Within SevenNet-0+D3(BJ) (machine-learned potential), Na2SrBe2F8 [No. 166] (remark: without LO-TO splitting) is found to have a highest-frequency Γ mode without LO–TO splitting of 803 cm^-1.
Within r²SCAN+D3(BJ), C12H6Se6 [No. 15] (at a pressure of 4 GPa) (remark: without LO-TO splitting) is found to have a highest-frequency Γ mode without LO–TO splitting of 3250 cm^-1.
La3RhSe2 [I4/mmm] was studied in HSE06 (remark: without LO-TO splitting), where its highest-frequency Γ mode without LO–TO splitting equals 164 cm^-1.
MnPt14Sn [No. 123] was studied in MACE-MPA-0 (machine-learned potential) (remark: without LO-TO splitting), where its highest-frequency Γ mode without LO–TO splitting equals 186 cm^-1.
Within PET-OMat-S (machine-learned potential), Fe2IrB3 [No. 155] (remark: without LO-TO splitting) is found to have a highest-frequency Γ mode without LO–TO splitting of 645 cm^-1.
Within PET-MAD-S 1.6 (machine-learned potential), MoWPt4 [No. 12] (remark: without LO-TO splitting) is found to have a highest-frequency Γ mode without LO–TO splitting of 203 cm^-1.
Within rVV10, C4H3IN2 [No. 62] (remark: without LO-TO splitting) is found to have a highest-frequency Γ mode without LO–TO splitting of 3077 cm^-1.
Within PBEsol, Sb2GaPAs2 [No. 44] (remark: without LO-TO splitting) is found to have a highest-frequency Γ mode without LO–TO splitting of 320 cm^-1.
Within PET-OMat-S (machine-learned potential), MoV3O8 [P2/m] (remark: doubtful: it relaxed to a cell whose proportions differ from the given one's by over 8%; without LO-TO splitting) is found to have a highest-frequency Γ mode without LO–TO splitting of 741 cm^-1.
LaFe2Pb [No. 194] was studied in r2SCAN (remark: doubtful; without LO-TO splitting), where its highest-frequency Γ mode without LO–TO splitting equals 214 cm^-1.
HgMgS2 [No. 160] was studied in PET-OMAD-S (machine-learned potential) (remark: without LO-TO splitting), where its highest-frequency Γ mode without LO–TO splitting equals 327 cm^-1.
Within PET-OMat-S (machine-learned potential), Mn2Fe3AlS8 [No. 166] (remark: without LO-TO splitting) is found to have a highest-frequency Γ mode without LO–TO splitting of 385 cm^-1.
Ir2Pt2Cu3 [No. 12] was studied in PBEsol (remark: without LO-TO splitting), where its highest-frequency Γ mode without LO–TO splitting equals 241 cm^-1.
Within EAM (force field), TaPd2Cu [P4/mmm] (remark: without LO-TO splitting) is found to have a highest-frequency Γ mode without LO–TO splitting of 209 cm^-1.
C3H5NSe2 [No. 2] was studied in r²SCAN+D3(BJ) (remark: without LO-TO splitting), where its highest-frequency Γ mode without LO–TO splitting equals 3216 cm^-1.
Sn2TaZrO6 [No. 160] was studied in PBEsol (remark: without LO-TO splitting), where its highest-frequency Γ mode without LO–TO splitting equals 751 cm^-1.